Simulation summary

When Ag_Si in 4H-carborundum (No. 186) (site 2b, first coordination shell 4 × C, average site–C distance 1.89 Å) is calculated with r2SCAN with HSE06 band edges (remark: such peaks were too low in GaN), the emission peak if radiative (hole capture at charge -1) is 1.47 eV.
We ran r2SCAN with HSE06 band edges + a polaron self-interaction correction on Al_i in ordered Hf0.5Zr0.5O2 (No. 4) (ordered phase of the alloy) (remark: a lower state may be missing; a charge may not be stable; such peaks were too low in GaN) and found that its emission peak if radiative (hole capture at charge +2) is 3.37 eV.
When Cl_O in monoclinic zirconium oxide (at the 4e position, surrounded by 3 zirconium and 1 oxygen atoms averaging 2.21 Å away) is calculated with r2SCAN with HSE06 band edges + a polaron self-interaction correction (remark: such peaks were too low in GaN; this method missed its lab check on levels), the emission peak if radiative (hole capture at charge 0) is 4.08 eV.